First-principles data

We ran RPBE on In6Ir3Te (#42) (remark: +0.63 eV and +0.58 eV on other faces) and found that its O adsorption energy (RPBE) is 0.90 eV.

We ran RPBE on the (0001) surface plane of Co2Cu2NiPt4 (#164) (slab: large) and found that its O adsorption energy (RPBE) is 2.39 eV, its RPBE-calculated adsorption energy E_ads for OOH is 4.39 eV and its relative adsorption energy Ead(O) − Ead(OOH) at the RPBE level is -2.01 eV.

When the (001) surface plane of Co3Pt (#11) (slab: large) is calculated with RPBE, the O adsorption energy (RPBE) is 0.98 eV.

When the (102) surface plane of AlGa2Pt2 (#116) is calculated with RPBE, the O adsorption energy (RPBE) is -0.42 eV, the RPBE-calculated adsorption energy E_ads for CO is -0.77 eV and the relative adsorption energy Ead(O) − Ead(CO) at the RPBE level is 0.35 eV.

When the (10-14) surface of Pd2CuAg (R-3m) is calculated with RPBE, the O adsorption energy (RPBE) is 1.41 eV, the RPBE-calculated adsorption energy E_ads for OH is 0.69 eV and the relative adsorption energy Ead(O) − Ead(OH) at the RPBE level is 0.71 eV.

When the (111) surface plane of LaPd6Sn (#225) is calculated with RPBE, the O adsorption energy (RPBE) is 0.28 eV, the RPBE-calculated adsorption energy E_ads for CO is -1.20 eV and the relative adsorption energy Ead(O) − Ead(CO) at the RPBE level is 1.48 eV.

When the (0001) surface plane of Cu8Ni10O (#164) (slab: large) is calculated with RPBE, the O adsorption energy (RPBE) is 2.23 eV, the RPBE-calculated adsorption energy E_ads for OH is 1.13 eV and the relative adsorption energy Ead(O) − Ead(OH) at the RPBE level is 1.10 eV.

When the (310) surface plane of P4Sc3Zr (#221) (slab: large) is calculated with RPBE, the O adsorption energy (RPBE) is -1.11 eV.

We ran RPBE on the (103) surface plane of FeNi2 (#139) (slab: large) and found that its O adsorption energy (RPBE) is -0.20 eV.

We ran RPBE on the (111) surface of Hf2Co21B6 (Fm-3m) and found that its O adsorption energy (RPBE) is -0.50 eV, its C adsorption energy (RPBE) is 1.86 eV and its RPBE adsorption energy of C relative to that of O is 2.37 eV.

When the (100) surface plane of FeMn2Rh4Sb (#59) is calculated with RPBE, the O adsorption energy (RPBE) is -0.17 eV.

When the (011) surface of DyTiFe11 (Imm2) is calculated with RPBE, the O adsorption energy (RPBE) is -1.61 eV, the C adsorption energy (RPBE) is 1.86 eV and the RPBE adsorption energy of C relative to that of O is 3.47 eV.